Computed values

Compound	Symmetry	Method	Result
PdRu2O4	Pm	r²SCAN	ρ 7.90 g/cm3; signed distance to the hull of all other phases (positive above) 50 meV atom⁻¹; crystal binding energy relative to isolated atoms 4.98 eV atom⁻¹; electronic DOS g(EF) 0.49 per eV per atom
Ag3ZrNbS5	P1	r2SCAN+rVV10	atomic volume 20.6 Å³/atom
Mn₃ClF₅	Cmmm	r2SCAN+DMFT at 600 K, paramagnetic	largest DMFT instantaneous on-site magnetic moment (z component) 4.94 μB; maximum persistent local moment μ_loc (one Cartesian component, paramagnetic DMFT) 4.93 μB; paramagnetic DFT+DMFT gap 5.2 eV
ScTa₃N₆	Pmc2₁	r²SCAN	net magnetic moment μ 0.00 μB per atom